DFT results

Task: estimate the DFT-LDA result for N6 Nb2 Ta1 V3 [P31m].
Answer: volume 11.4 Å³ per atom